Crystal; Functional; Remark; Bond dissociation energy D_0 [eV]
the gas-phase dissociation SbCl2(NMe2) → SbCl(NMe2) + Cl; B2GP-PLYP-D3(BJ)//ωB97X-D3(BJ); not checked against measurements; 3.47